orthorhombic Ba$_4$B$_2$N$_4$O (space group Cmce, orthorhombic), Cs on the Ba site (10-fold site), substitution level 1/16 by r2SCAN meta-GGA => computed max. energy gap near E$_F$ 3.308 eV, computed energy separation between the highest filled and lowest empty states 0.000 eV
BaVS3 (space group C2221), (110) surface, 17.2 Å film by HSE06 hybrid DFT => net magnetization 0.20 μB/atom
shandite-type Co$_3$Sn$_2$Se$_2$, neutral Co antisite on the Se site, 28-atom cell, μ$_i$ = μ$_i$(pure element) by r2SCAN meta-GGA => ΔE$_f$ 2.58 eV
tetragonal LaRhNiGa$_2$ (100) (space group P4/nmm, tetragonal), 6.4 Å thick by DFT (PBEsol) => surface energy σ 1.47 J m-2
cubic Ag$_4$TeO$_4$S (space group P2$_1$3, cubic), Zn on the Ag site (3-fold site), substitution level 1/16 by MACE-MPA-0 (machine-learned potential) => substitution energy -1.05 eV
orthorhombic LaSeCl (100) (space group Pnma, orthorhombic), 15.0 Å thick by DFT-LDA => valence band maximum below the vacuum level 5.98 eV
orthorhombic Co$_3$Ni$_3$Si$_4$ (space group Pmm2, orthorhombic), Pd on the Ni site (next to 2 Co, 3 Ni and 6 Si), substitution level 1/12 by DFT (PBEsol) => substitution energy 0.20 eV
tetragonal CuAl$_6$ (space group I4/mmm, tetragonal), Co on the Cu site, substitution level 1/5 by r2SCAN meta-GGA => substitution energy -0.70 eV